Computed values

compound & space group & case & theory & remark & result \\
\hline
α-quartz SiO2 & P3221 & vacancy of O next to a vacancy of Si, charge -1, spin 1/2, about C1 symmetry, nucleus: O with 2 Si at 1.60 to 1.65 Å, 5.05 Å from the atom with the most spin & HSE06 & - & isotropic ¹⁷O hyperfine coupling a -12.7 MHz; axial ¹⁷O hyperfine coupling b (A∥ = a + 2b) -3.48 MHz; quadrupole coupling eQVzz/h of ¹⁷O -5.99 MHz; field-gradient asymmetry η 0.05; net spin on the atom (in its Voronoi cell) 0.018 electrons; net s spin on the atom (in its PAW sphere) 0.002 electrons \\
monoclinic HfO₂ & P2₁/c & Cu replacing Hf (CuHf), charge +1, spin 1, about C1 symmetry, nucleus: O with 3 Hf at 2.07 to 2.17 Å and 1 O at 2.30 Å, 4.97 Å from the atom with the most spin & PBEsol on HSE06 geometries & a lower, rearranged state exists; the ground state is unsure & isotropic ¹⁷O hyperfine coupling a -15.1 MHz; axial ¹⁷O hyperfine coupling b (A∥ = a + 2b) -20.5 MHz; quadrupole coupling eQVzz/h of ¹⁷O -3.57 MHz; net spin on the atom (in its Voronoi cell) 0.260 electrons \\